Fe$_{5}$Te$_{4}$ (I4/m, tetragonal) | r2SCAN meta-GGA | total magnetic moment per atom 1.5 Bohr magnetons per atom